Simulation summary

SiO2(0001) α-quartz surface bearing 9.7 F atoms per square nanometre, after each of 2.8 O atoms per square nanometre was swapped for 2 F atoms, removal of one surface atom as SiF4(g), surface area of 1.44 nm² per cell / RPBE//r2SCAN+rVV10 (remark: not checked against measurements; an upper bound) / ΔE_removal at the most favorable site found, with any ligands drawn from the surface: 0.90 eV
hydroxylated monoclinic HfO2(-111), with 2.3 terminal OH and 2.3 bridging OH per nm², Cl atom (bonded to Ga, and to Hf of the surface; one of 2 alike) of intact adsorbed GaCl3, coverage 0.76 per nm² / PBEsol ΔSCF on r2SCAN+rVV10 geometries (remark: its lab check passed, but had no case like this) / binding energy Eb of the chlorine 2p3/2 level with respect to the vacuum level of the surface without adsorbates (calibrated to one measured line): 204.28 eV